Computed values

CaAg$_2$SnTe$_4$ (I$\bar{4}$2m, no. 121) by PBEsol+D3 → m$_e$* 0.12 mₑ
PtSSe (P6$_3$mc, no. 186), on the lattice of HfSSe by HSE06 → m$_e$* 0.34 mₑ
C$_{34}$H$_{20}$F$_4$O$_2$ (P$\bar{1}$, no. 2), at 3 GPa by HISS (remark: doubtful) → m$_e$* 2.01 mₑ
CsNa$_2$P (Pmmn, no. 59) by r²SCAN → m$_e$* 0.17 mₑ